DFT results

When the neutral v_Pd defect in cubic palladium ditelluride [Pa-3] (24 atoms per supercell) is calculated with HSEsol, the theoretical energy gap between occupied and unoccupied states is 0.052 eV. When the neutral Si_Ge defect (next to 1 Ge and 3 Si) in monoclinic Sn3Ge3Si4 [Cm] (30 atoms per supercell) is calculated with rev-vdW-DF2, the theoretical energy gap between occupied and unoccupied states is 0.025 eV. When the Hf_Nb defect (site 2 of 2) in monoclinic Nb2AsP [Pc] (1 of 16 replaced) is calculated with GGA-PBE, the theoretical energy gap between occupied and unoccupied states is 0.000 eV. When Bi substituting for Sn in SnSSe [I41md] (1 in 8) is calculated with AM05, the theoretical energy gap between occupied and unoccupied states is 0.000 eV.